Ni2Si in Pnma, Ru migration by the interstitial mechanism, axes b < a < c by optB86b-vdW on r²SCAN geometries (remark: not checked against measurements) => E_m along [010] 1.78 eV, dissolution energy of Ru at the rate-limiting saddle point (reference: bulk ruthenium) 4.75 eV